Simulation summary

r²SCAN+rVV10 predicts that one Ta atom on substrate-free monolayer 1H-MoS₂ with an isolated O_S point defect in the top S sublayer (at its deepest site) (remark: a lower state that displaces an atom of the sheet isn't counted) has a shortest Ta-Mo distance of 2.36 Å.